First-principles data

## tetragonal Ge2S3Sc5(110) surface in I4/mmm
RPBE results
adsorption energy of whole H2 in RPBE: -0.07 eV

## orthorhombic Al2GaLiN2O2 in Pmc21
r2SCAN meta-GGA results
remark: no self-trapped carrier was found
hole self-trapping energy: 0.00 eV

## tetragonal In2Pt5Y in I4/mmm
r2SCAN meta-GGA results
density: 15.43 g/cm³
cohesive energy: 5.44 eV/atom
states at Fermi level: 0.222 per eV per atom

## cubic Ca3GeNaSe3 in I-43m
r2SCAN meta-GGA results
volume: 26.1 Å³/atom